Calculated properties

* AlFe₄Hf₄In₃Ir₂Rh₂ in Fmm2, orthorhombic: PET-OMat-S (machine-learned potential) K_0 170 GPa
* Fe2Co3Ge in P-3m1, (10-10) surface, 13.8 Å film: MVS work function φ 4.05 eV
* Hf₂N₂TiZr(010) slab in Amm2, orthorhombic, slab thickness = 7.5 Å: DFT (PBEsol) work function φ 3.60 eV
* RbSb2Se4 in P-1, (110) surface, 10.6 Å film: hybrid DFT (HSE06) surface formation energy 0.14 J/m^2
* Ag4BiSb in F-43m, Ge substituting for Bi, 1 in 4: hybrid DFT (HSE06) density of states within about 0.4 eV of the Fermi energy 0.350 states/eV per atom
* BaCa₄P₂Sb₂Sr in I4mm, tetragonal: AM05 (remark: doubtful) directionally averaged hole effective mass (harmonic mean) 2.093 mₑ
* WRh5 in P-62m, (10-10) surface, 4.1 Å film: MACE-MPA-0 (machine-learned potential) surface formation energy 2.38 J/m^2
* Al₈HfIrTi in I4/mmm, tetragonal: DFT (LDA) density of states within about 0.4 eV of the Fermi energy 0.432 states/eV per atom
* Al₄MgSr(10-10) slab in P6/mmm, hexagonal, slab thickness = 8.0 Å: optB88-vdW (remark: doubtful) density of states within about 0.2 eV of the Fermi energy 0.508 states/eV per atom
* Ca₂Cu₃Ga₄In in P-4m2, tetragonal, Ge_In, 1-in-4 replacement: SevenNet-0 (machine-learned potential) substitutional energy -0.18 eV
* Cd₂S₄Sn in I-42m, tetragonal: DFT (PBEsol) calculated VBM–CBM gap 1.55 eV
* As₂CaRb₂Sr in P-4m2, tetragonal, Si_As, 1-in-8 replacement: hybrid DFT (HSE06) (remark: doubtful: it includes the strain energy of another functional's geometry) substitutional energy 2.96 eV
* MgRuIrSn in F-43m: hybrid DFT (HSE06) density of states within about 0.2 eV of the Fermi energy 0.224 states/eV per atom, ⟨v_F⟩ 10.96 10⁵ m/s
* CaCoF₄(001) slab in I4₁/a, tetragonal, slab thickness = 10.9 Å: MACE-MPA-0 (machine-learned potential) surface formation energy 0.47 J/m^2
* AcI₂O₄Sr₂Y in Amm2, orthorhombic: DFT (PBEsol) Debye temperature from elastic constants 186.1 K
* B₄MoV₂ in Immm, orthorhombic, C_B (9-fold site), 1-in-20 replacement: DFT (r2SCAN) substitutional energy 1.80 eV
* AgCu6 in R-3, neutral Cu vacancy, 28-atom cell, Cu-rich: MACE-MPA-0 (machine-learned potential) ΔE_f 0.90 eV
* BiNiTe in Pmn2₁, orthorhombic, Al_Ni, 1-in-8 replacement: DFT (PBEsol) density of states within about 0.4 eV of the Fermi energy 0.479 states/eV per atom
* CrLaO₈P₂ in P-3, trigonal, Ge_P, 1-in-6 replacement: WC net magnetic moment of the simulation cell (spin only) 8 μB, highest spin magnetic moment among all atomic sites 2.550 μB
* MoPt₄Rh₄(100) slab in I4/mmm, tetragonal, slab thickness = 8.2 Å: r2SCAN+D3(BJ) work function φ 5.17 eV
* Ga2Al4P5Se in Cm, close pair: MACE-MPA-0 (machine-learned potential) E(pair) − E(isolated defects) 0.304 eV
* Sc₄Zn(101) slab in I4/mmm, tetragonal, slab thickness = 12.7 Å: DFT (r2SCAN) surface formation energy 1.51 J/m^2
* CoGe₂Y(100) slab in Cmcm, orthorhombic, slab thickness = 4.1 Å: hybrid DFT (HSE06) calculated VBM–CBM gap 0.00 eV
* AuIn₄Ni₂ in R-3m, rhombohedral: HSE12s calculated VBM–CBM gap 0.00 eV